Computed values

According to transition-state theory on rev-vdW-DF2//r²SCAN+rVV10, the reaction N-Ga(NMe2)2* + NH3 → N-Ga(NH2)(NMe2)* + HNMe2 (co-reactant's ligand exchange; following N-H* + Ga(NMe2)3 → N-Ga(NMe2)2* + HNMe2; the grafted Ga is bonded to one NH and one NH2 of the surface) on GaN(101̄0) terminated by Ga–NH₂ and N–H groups (one per surface Ga and N, respectively) (0.99 nm² cell) (remark: r2SCAN+rVV10 missed its lab check on barriers; a higher saddle may lie on the way; the products lie above the transition state) has a log10 of the first-order rate constant in s⁻¹ for barrier crossing from the adsorbed state at 300 °C of 6.5 and a log10 of the first-order rate constant in s⁻¹ for barrier crossing from the adsorbed state at 400 °C of 7.4.
At the r2SCAN meta-GGA level, an O atom (bonded to 1 In and 2 Ga; 3.47 Å from the defect) at an O vacancy holding two H (charge 0; as two H on metals; the missing O was bonded to 1 In, 1 Ga and 1 Zn; nearest metals Zn at 1.8 Å, Ga at 2.1 Å, In at 2.6 Å, Ga at 3.1 Å and Ga at 3.2 Å) in non-crystalline In–Ga–Zn oxide with [In]:[Ga]:[Zn] = 1:2:1 (remark: such values missed their lab check; a learned potential made the glass) shows a ¹⁷O quadrupole coupling C_Q (eQV_zz/h) of 4.95 MHz and an EFG asymmetry parameter η of 0.17.
At the rev-vdW-DF2 level, Al(N(CH₃)₂)(Cp)* → Al(Cp)* + N(CH₃)₂* on Al/Ru-terminated RuAl(110) (remark: the saddle has no imaginary mode on a rigid slab; a much lower path may exist) shows a length of the breaking Al-N bond in the transition state of 2.37 Å, a q_ads(TS), net Bader charge of 0.06 e and a ΔZPE‡ (forward) of -0.08 eV.
According to HSE06 hybrid DFT, S on P's site next to a vacancy of Ga in zinc-blende GaP (F-43m) (charge -1, spin 1/2, about Cs symmetry, nucleus: Ga with 4 P at 2.37 to 2.41 Å, 2.37 Å from the atom with the most spin, mean of 2 alike) (remark: the isotropic part lacks core polarization) has a gallium-69 hyperfine parameter along the principal axis of weakest coupling of 13.7 MHz, a ⁶⁹Ga principal hyperfine coupling constant (second largest in magnitude) of 16.8 MHz and a ⁶⁹Ga principal hyperfine coupling constant (largest in magnitude) of 41.2 MHz.
According to r²SCAN+rVV10, a Hf atom (bonded to 4 Cl, and to 2 O of the surface) of intact adsorbed HfCl4 on bare monoclinic HfO2(001) (coverage 0.95 per nm²) (remark: the surface is metastable, as it has a lower form; partly dissociated, with a bond stretched by over 18%; a bond of the surface opens) has a minimum Hf–Cl bond length of 2.35 Å, a max. Hf-Cl bond distance of 2.74 Å, a distance from Hf to the nearest surface O atom of 1.98 Å, a d_max(Hf–O_surf) of 2.01 Å and a height relative to the topmost heavy atom of the surface before adsorption of 1.4 Å.
At the harmonic transition-state theory on optB88-vdW//rev-vdW-DF2 level, the surface reaction Mo(C₆H₆)₂_ads → Mo(C₆H₆)_ads + C₆H₆_ads on Mo(110) with an O precoverage of 4.6 × 10¹⁴ atoms/cm² (1.75 nm² cell) (remark: the same calculation in rev-vdW-DF2 missed its lab check on clean surfaces' barriers; the path may rise further; only an estimate, as no saddle converged; may be too fast, as any rise to the separated fragments isn't counted) shows a log10(kf/s⁻¹) at 200 °C of 4.6, a log10(kf/s⁻¹) at 300 °C of 5.9 and a log10(kf/s⁻¹) at 400 °C of 6.8.
According to transition-state theory with Eckart tunneling on ωB97M-V//ωB97X-D3(BJ), the gas-phase addition Mo((CH3)3CN)2Cl2 + H2O → Mo((CH3)3CNH)((CH3)3CN)(OH)Cl2 (remark: not checked against measurements; may be far slower at low pressure) has a base-10 logarithm of the limiting high-pressure rate constant k∞ in cm³ molecule⁻¹ s⁻¹ at 100 °C of -20.5, a base-10 logarithm of the limiting high-pressure rate constant k∞ in cm³ molecule⁻¹ s⁻¹ at 200 °C of -19.3, a base-10 logarithm of the limiting high-pressure rate constant k∞ in cm³ molecule⁻¹ s⁻¹ at 300 °C of -18.4 and a base-10 logarithm of the limiting high-pressure rate constant k∞ in cm³ molecule⁻¹ s⁻¹ at 400 °C of -17.7.
According to rev-vdW-DF2, solid Ga2(C9H14N2)2(Me)2 (C9H14N2 has SMILES CC(C)(C)[N-]Cc1ccc[n-]1) (molecular crystal, space group C2/c, 4 formula units per primitive cell, hypothetical packing copied from the Al analogue) has a ⟨Ga–N⟩ of 2.000 Å, a ⟨Ga–C⟩ of 1.966 Å, a minimum intermolecular C–H distance of 2.55 Å, a shortest nonbonded H...H distance between molecules of 2.04 Å and a shortest nonbonded C...C distance between molecules of 3.48 Å.